DFT results

B3 ZnO
functional: GW (G₀W₀@PBEsol)
calculated band gap E<sub>g</sub>: 1.83 eV
experiment: band gap 3.27 eV (zinc blende)